Calculated properties

Task: estimate the SCAN0 result for As at the Sb position (As_Sb) in ordered GaP0.75Sb0.25 in P1, #1 (1 out of 4).
Answer: calculated largest Eg near the Fermi energy 2.047 eV and calculated energy separation between the highest filled and lowest empty states 2.047 eV

Task: estimate the PBEsol result for TlMnAsI6 in P312, #149 (remark: without LO-TO splitting).
Answer: top zone-centre optical mode 176 cm^-1

Task: estimate the LDA result for a neutral O vacancy (4-fold site) in LiH3O2 in C2/m (48-atom cell, from the pure elements) (remark: doubtful: it includes the strain energy of another functional's geometry).
Answer: defect formation energy 4.62 eV

Task: estimate the PBEsol result for a neutral Mg monovacancy (V_Mg) (site 1 of 3) in Mg5Ag4Cu in P4/mmm, #123 (pure-element reservoirs, 40-atom supercell).
Answer: defect formation energy 1.62 eV

Q: What does PBEsol give for a neutral Pt antisite on the Co site (Pt_Co) in Co2PtTe4 in Fd-3m, #227 (28-site supercell)?
A: The electronic DOS in a window of about ±0.4 eV centered on the Fermi energy is 0.379 states/eV per atom.

Q: What does HSE12s give for the (11-20) surface of Sc4PtNi3 in R-3m (4.5 Å film) (remark: doubtful: it includes the strain energy of another functional's geometry)?
A: The surface formation energy is 1.30 J m⁻².

Task: estimate the r2SCAN+rVV10 result for Bi at the Ta position (Bi_Ta) in HfZrTaS6 in P3m1, #156 (1 out of 4).
Answer: electronic DOS in a window of about ±0.4 eV centered on the Fermi energy 0.194 states/eV per atom

Task: estimate the rev-vdW-DF2 result for the (100) surface of MgTaRh2 in I4/mmm (8.4 Å film).
Answer: electronic DOS in a window of about ±0.2 eV centered on the Fermi energy 0.819 states/eV per atom

Task: estimate the HSE06 result for the (11-20) Hf2PdNi3Al2 surface in P3m1, #156 (4.1 Å thick film) (remark: doubtful: it includes the strain energy of another functional's geometry).
Answer: surface formation energy 2.04 J m⁻²

Q: What does r2SCAN give for Sn at the Al position (Sn_Al) (next to 4 N) in Al5N4As in Cm, #8 (1 out of 15)?
A: The a-axis lattice constant is 5.605 Å, the unit cell dimension b is 17.00 Å, the c is 3.174 Å, the doped-site bond distance d_avg, averaged over the 4 nearest neighbours is 2.078 Å and the lattice volume change on a per-atom basis is 2.966 %.

Task: estimate the r2SCAN+SOC result for ZrNi6Ge6 in P-31m, #162.
Answer: electronic DOS in a window of about ±0.4 eV centered on the Fermi energy 0.596 states/eV per atom

Task: estimate the HSE12s result for Al2BP3 in Imm2, #44.
Answer: calculated smallest valence-to-conduction band gap at the same k-point 1.869 eV

Q: What does PBEsol give for a neutral Al monovacancy (V_Al) in Ca6Al2O in C2/m, #12 (pure-element reservoirs, 36-atom supercell)?
A: The defect formation energy is 1.15 eV.

Q: What does r2SCAN+SOC give for the (110) VWGeSi3 surface in P4mm, #99 (11.3 Å thick film) (remark: doubtful: it includes the strain energy of another functional's geometry)?
A: The surface formation energy is 2.16 J m⁻².

Q: What does r2SCAN give for Al at the Fe position (Al_Fe) (site 1 of 3) in Ti4Fe3Pd in P4/mmm, #123 (1 out of 12) (remark: doubtful)?
A: The a-axis lattice constant is 4.315 Å, the c is 6.114 Å, the doped-site bond distance d_avg, averaged over the 8 nearest neighbours is 2.693 Å and the lattice volume change on a per-atom basis is 1.495 %.

Q: What does vdW-DF3-opt2 give for Sc2InS in R3m, #160?
A: The ΔEf is -1.27 eV/atom.